Calculated properties

[r2SCAN meta-GGA] La5InSe4 (space group I4/m): density of electronic states g(E) within roughly 0.2 eV on either side of the Fermi level = 0.451 states/eV per atom